Task: estimate the HISS result for an O vacancy near the interface of SiO2 on relaxed Si0.25Ge0.75(001) (0.1 Å into the Si0.25Ge0.75 from interface 1, total charge 0, reaction: Si-Si + H2 → Si-H + H-Si) (remark: one path at one site in one model; may include a change elsewhere in the stack; the reactants have a lower arrangement; not checked against measurements).
Answer: energy of the initial state relative to the neutral site alone and H2 in the gas 0.16 eV

Q: What does HSE06 hybrid DFT give for a regular Al-O bond near the interface of Al2SiO5 on GaN(0001) (1.1 Å into the amorphous Al2SiO5 from interface 2, the N face, (000-1), of GaN against Al2SiO5, total charge 0, reaction: Al-O + H2 → Al-H + H-O) (remark: one path at one site in one model; the bonds that change differ from those named; not checked against measurements)?
A: The energy of the initial state relative to the neutral site alone and H2 in the gas is 1.50 eV and the energy of the transition state relative to the neutral site alone and H2 in the gas is 2.75 eV.